DFT results

formula & space group & functional & result \\
\hline
BeThO3 & #160 & DFT-r2SCAN & mass per unit volume 8.41 g/cm^3; cohesion energy 6.94 eV atom⁻¹ \\
AgFeOF2 & F222 & r2SCAN+U & V/N 13.6 Å3/atom \\